Calculated properties

orthorhombic Y3Co2 [Pnnm] by r2SCAN => magnetic polarization J 0.062 T, spin polarization at the Fermi level 22 %
triclinic NiAu2(CN)8·8H2O [P-1] by r2SCAN+rVV10 => magnetic polarization J 0.046 T
cubic CuCr2Te4 [Fd-3m] by r2SCAN+rVV10 => magnetic polarization J 0.37 T, spin polarization at the Fermi level 39 %; vs experiment: saturation moment per atom = 0.71 μB (approximate value)
monoclinic Rh6PtSn [C2/m] by r2SCAN => magnetic polarization J 0.11 T, spin polarization at the Fermi level 9 %
KNp2Cl8 [P-1] by r2SCAN+rVV10 => magnetic polarization J 0.29 T, spin polarization at the Fermi level 100 %
trigonal BiScNpO6 [P-31c] by r2SCAN => magnetic polarization J 0.090 T
orthorhombic BiNb4Se8 [Imm2] by r2SCAN => magnetic polarization J 0.022 T, spin polarization at the Fermi level -62 %
tetragonal FeNi12As3 [P4/mmm] by r2SCAN => magnetic polarization J 0.59 T, spin polarization at the Fermi level -35 %
rhombohedral Tl2Cu3AcF12 [R-3m] by r2SCAN => magnetic polarization J 0.17 T, spin polarization at the Fermi level -100 %
trigonal RbZnCrCl6 [P312] by r2SCAN+U+rVV10 => magnetic polarization J 0.14 T
tetragonal ZrFe2B2 [I4/mmm] by r2SCAN => magnetic polarization J 0.86 T, spin polarization at the Fermi level 15 %
tetragonal GdFe2B2 [I4/mmm] by r2SCAN => magnetic polarization J 0.80 T, spin polarization at the Fermi level 28 %
Eu2BN2I [R-3m] by r2SCAN => magnetic polarization J 1.22 T
IrPd4Pt4 [I4/mmm] by r2SCAN => magnetic polarization J 0.34 T, spin polarization at the Fermi level -40 %
Ba2SrAs [R3m] by r2SCAN+rVV10 => magnetic polarization J 0.053 T, spin polarization at the Fermi level 81 %
monoclinic AgPd3F9 [C2/c] by r2SCAN => magnetic polarization J 0.021 T, spin polarization at the Fermi level 47 %